Computed values

Crystal & Symmetry & Method & Remark & Alloy formation enthalpy from the Fd-3m parent compounds Mg2NF and Mg2NH [meV atom⁻¹] \\
\hline
Mg8N4H3F & R-3m & LC-ωPBE & doubtful: it includes the strain energy of another functional's geometry & 3.032 \\